Computed values

CsOsRhP2 (I-4m2) by r²SCAN -> size of the Os NMR quadrupolar coupling CQ 364 MHz, highest zero-field quadrupole resonance frequency of the Os nuclei 182 MHz
Sc6IrO12 (R-3) by r²SCAN -> size of the Ir NMR quadrupolar coupling CQ 162 MHz, highest zero-field quadrupole resonance frequency of the Ir nuclei 80.9 MHz
GaCu2Y5 (I4/mcm) by r²SCAN -> size of the Ga NMR quadrupolar coupling CQ 7.27 MHz, highest zero-field quadrupole resonance frequency of the Ga nuclei 3.63 MHz
Al4Au3RuLa2 (P-4m2) by r²SCAN -> size of the Ru NMR quadrupolar coupling CQ 8.07 MHz, highest zero-field quadrupole resonance frequency of the Ru nuclei 2.42 MHz
Zn2HgCs2Br6 (P-1) by r2SCAN+rVV10 -> size of the Hg NMR quadrupolar coupling CQ 51.5 MHz, highest zero-field quadrupole resonance frequency of the Hg nuclei 27.5 MHz
BaCaAu2Zn2 (P-3m1) by r²SCAN -> size of the Au NMR quadrupolar coupling CQ 279 MHz, highest zero-field quadrupole resonance frequency of the Au nuclei 140 MHz
AuNaH3 (P-1) by r2SCAN+rVV10 -> size of the Au NMR quadrupolar coupling CQ 1160 MHz, highest zero-field quadrupole resonance frequency of the Au nuclei 580 MHz
ScHgCsI6 (C2) by r2SCAN+rVV10 -> size of the Hg NMR quadrupolar coupling CQ 258 MHz, highest zero-field quadrupole resonance frequency of the Hg nuclei 132 MHz
In3HgBa (I4mm) by r²SCAN -> size of the Hg NMR quadrupolar coupling CQ 66.4 MHz, highest zero-field quadrupole resonance frequency of the Hg nuclei 33.2 MHz
Hf3NiIr2GaAl2 (Amm2) by r²SCAN -> size of the Ir NMR quadrupolar coupling CQ 877 MHz, highest zero-field quadrupole resonance frequency of the Ir nuclei 442 MHz
IrTiSr3O7 (I4mm) by r²SCAN -> size of the Ir NMR quadrupolar coupling CQ 205 MHz, highest zero-field quadrupole resonance frequency of the Ir nuclei 103 MHz
Au2IrY8 (C2/m) by r²SCAN -> size of the Au NMR quadrupolar coupling CQ 285 MHz, highest zero-field quadrupole resonance frequency of the Au nuclei 149 MHz
Y2La2Ca (R-3m) by r²SCAN -> size of the La NMR quadrupolar coupling CQ 21.5 MHz, highest zero-field quadrupole resonance frequency of the La nuclei 4.61 MHz, principal component of the electric field gradient at the yttrium site 1.72 ×10²¹ V/m², ηQ(Y) 0.00
AuKAt4O12 (C2) by r²SCAN -> size of the Au NMR quadrupolar coupling CQ 217 MHz, highest zero-field quadrupole resonance frequency of the Au nuclei 109 MHz
Sr2IrAuAl4 (Amm2) by r²SCAN -> size of the Au NMR quadrupolar coupling CQ 209 MHz, highest zero-field quadrupole resonance frequency of the Au nuclei 109 MHz
Al3Au2RhZrHf2 (Amm2) by r²SCAN -> size of the Au NMR quadrupolar coupling CQ 171 MHz, highest zero-field quadrupole resonance frequency of the Au nuclei 86.1 MHz
Au2CuPt3 (P-3m1) by r²SCAN -> size of the Au NMR quadrupolar coupling CQ 8.14 MHz, highest zero-field quadrupole resonance frequency of the Au nuclei 4.07 MHz
HgMgSe2 (Pna21) by r2SCAN+rVV10 -> size of the Hg NMR quadrupolar coupling CQ 9.14 MHz, highest zero-field quadrupole resonance frequency of the Hg nuclei 4.90 MHz
AlPtPdNi (I-4m2) by r²SCAN -> size of the Al NMR quadrupolar coupling CQ 0.406 MHz, highest zero-field quadrupole resonance frequency of the Al nuclei 0.122 MHz
OsCs2BrCl5 (I4mm) by r2SCAN+rVV10 -> size of the Os NMR quadrupolar coupling CQ 780 MHz, highest zero-field quadrupole resonance frequency of the Os nuclei 390 MHz, ηQ(Br) 0.27
La2Ni3AuSb4 (P-4m2) by r²SCAN -> size of the Au NMR quadrupolar coupling CQ 73.6 MHz, highest zero-field quadrupole resonance frequency of the Au nuclei 36.8 MHz
BaPdIrO6 (P312) by r²SCAN -> size of the Ir NMR quadrupolar coupling CQ 210 MHz, highest zero-field quadrupole resonance frequency of the Ir nuclei 105 MHz
Au4SrGe2 (C2/m) by r²SCAN -> size of the Au NMR quadrupolar coupling CQ 292 MHz, highest zero-field quadrupole resonance frequency of the Au nuclei 147 MHz
Sn2IrNi (Pnnm) by r²SCAN -> size of the Ir NMR quadrupolar coupling CQ 458 MHz, highest zero-field quadrupole resonance frequency of the Ir nuclei 243 MHz